First-principles data

At the PBEsol level, orthorhombic rubidium tantalate (space group Cmmm) (remark: without LO-TO splitting) shows a highest zone-center phonon of 768 cm-1.
According to GAM, ScZn3AlO6 (space group R3m) has an electron effective mass of 0.36 m_e.
At the MACE-MPA-0 (machine-learned potential) level, orthorhombic HfAg₂Cs₂Se₄ (space group C222) shows a formation energy of -1.01 eV/atom.
According to mTASK, orthorhombic Ga₃PSb₂ (space group Imm2) has a computed band gap of 0.97 eV.
According to r2SCAN, tetragonal AuRb₅I₄ (space group I4/mmm) (remark: doubtful) has a hole mass (harmonic mean over directions) of 2.156 m_e.
According to r2SCAN, monoclinic LaSrI₅ (space group C2/c) has a density of 5.127 g/cm³, a mean distance to the nearest neighbour of 3.315 Å, a lattice constant a of 6.438 Å, a lattice constant b of 21.94 Å, a lattice constant c of 7.931 Å and a β of the conventional cell of 95.37 °.
According to PBEsol, Ga2AlNP2 (space group Imm2) (-1% biaxial strain in the (001) plane) has an energy relative to the unstrained cell of 1.888 meV/atom and a mean in-plane stress, positive in tension of -1.692 GPa.
According to r2SCAN, monoclinic Ga₂S₂Se (space group Cc) (-3% equibiaxial strain in (001), other strain components zero) (remark: without LO-TO splitting) has a highest zone-center phonon of 406 cm-1.